According to DFT (PBEsol), tetragonal ZnPd2Hf3 (space group P4mm) (remark: without LO-TO splitting) has a highest zone-center phonon of 188 cm⁻¹.